First-principles data

Calculations on substitutional Te at the Σ9 (221)[1-10] symmetric tilt grain boundary of fcc Cu (0.39 nm² of boundary per Te atom, tensile test along the boundary normal at T = 0 K, in-plane lattice constants held fixed, 80-site bicrystal, shortest in-plane dimension 5.1 Å, boundary separation 12 Å) with DFT-PBEsol (remark: not checked against measurements) yield a last normal stress before it first gives way of 9.7 GPa.